Computed values

gas-phase dissociative ionization e⁻ + CoCp(CO)(thf) → CoCp(thf)⁺ + CO + 2 e⁻, thf: tetrahydrofuran; PBE0-D3(BJ)//ωB97X-D3(BJ) (remark: not checked against measurements; a ground state's spin is unsure); thermochemical threshold energy at 0 K 6.90 eV
gas-phase dissociative ionization e⁻ + TiCl3(NMe2) → TiCl2(NMe2) + Cl⁺ + 2 e⁻; CCSD(T)//ωB97X-D3(BJ) (remark: not checked against measurements; some of this molecule's thresholds have a large triples correction); thermochemical threshold energy at 0 K 17.18 eV
gas-phase ion-pair formation e⁻ + CuH(vtms) → CuH⁻ + SiMe3(vinyl)⁺ + e⁻, vtms: vinyltrimethylsilane; CCSD(T)//ωB97X-D3(BJ) (remark: not checked against measurements); thermochemical threshold energy at 0 K 10.31 eV
gas-phase ion-pair formation e⁻ + SbCl2(NMe2) → SbCl2⁻ + NMe2⁺ (rearranged) + e⁻; r2SCAN-D4//ωB97X-D3(BJ) (remark: not checked against measurements; a ground state's spin is unsure); thermochemical threshold energy at 0 K 6.43 eV
gas-phase dissociative ionization e⁻ + Hf(OMe)4(thf) → Hf(OMe)4 + THF⁺ + 2 e⁻, thf: tetrahydrofuran; B2GP-PLYP-D3(BJ)//ωB97X-D3(BJ) (remark: not checked against measurements); thermochemical threshold energy at 0 K 9.93 eV
the gas-phase dissociative ionization e⁻ + Sc(vinyl)3 → Sc(vinyl)2 + C2H3⁺ + 2 e⁻; B2GP-PLYP-D3(BJ)//ωB97X-D3(BJ) (remark: not checked against measurements); thermochemical threshold energy at 0 K 12.27 eV
gas-phase dissociative ionization e⁻ + HfF(NMe2)3 → HfF(NMe2)2 + NMe2⁺ (rearranged) + 2 e⁻; PBE0-D3(BJ)//ωB97X-D3(BJ) (remark: not checked against measurements); thermochemical threshold energy at 0 K 9.80 eV
gas-phase ion-pair formation e⁻ + PH2(hmds) → PH(hmds)⁺ + H⁻ + e⁻, hmds: bis(trimethylsilyl)amido; r2SCAN-D4//ωB97X-D3(BJ) (remark: not checked against measurements); thermochemical threshold energy at 0 K 8.87 eV
the gas-phase dissociative ionization e⁻ + CoF(iPr-amd) → Co(iPr-amd) + F⁺ + 2 e⁻, iPr-amd: N,N'-diisopropylacetamidinato; r2SCAN-D4//ωB97X-D3(BJ) (remark: not checked against measurements); thermochemical threshold energy at 0 K 23.18 eV
gas-phase ion-pair formation e⁻ + AsMe2(OiPr) → AsMe(OiPr)⁺ + CH3⁻ + e⁻; ωB97M-V//ωB97X-D3(BJ) (remark: not checked against measurements); thermochemical threshold energy at 0 K 9.73 eV
gas-phase ion-pair formation e⁻ + MnCp(CO)2(PF3) → MnCp(CO)(PF3)⁻ + CO⁺ + e⁻; B2GP-PLYP-D3(BJ)//ωB97X-D3(BJ) (remark: not checked against measurements; the double hybrid and the other functionals disagree; spin-contaminated); thermochemical threshold energy at 0 K 16.00 eV
gas-phase dissociative electron attachment e⁻ + LaCl2(OtBu) → LaCl(OtBu) + Cl⁻; r2SCAN-D4//ωB97X-D3(BJ) (remark: not checked against measurements); thermochemical threshold energy at 0 K 1.68 eV
gas-phase dissociative ionization e⁻ + PdF(acac) → Pd(acac) + F⁺ + 2 e⁻, acac: acetylacetonato; B2GP-PLYP-D3(BJ)//ωB97X-D3(BJ) (remark: not checked against measurements); thermochemical threshold energy at 0 K 20.80 eV
gas-phase ion-pair formation e⁻ + GeEt2Cl2 → GeEtCl2⁻ + C2H5⁺ + e⁻; CCSD(T)//ωB97X-D3(BJ) (remark: not checked against measurements); thermochemical threshold energy at 0 K 8.53 eV
the gas-phase dissociative electron attachment e⁻ + MnCp(CO)(OH2) → Mn(CO)(OH2)⁻ (as loosely held pieces) + Cp; r2SCAN-D4//ωB97X-D3(BJ) (remark: not checked against measurements; a ground state's spin is unsure); thermochemical threshold energy at 0 K 2.82 eV
the gas-phase dissociative electron attachment e⁻ + Nb(iPr)Cl4 → NbCl4⁻ + iPr; r2SCAN-D4//ωB97X-D3(BJ) (remark: not checked against measurements); thermochemical threshold energy at 0 K -1.06 eV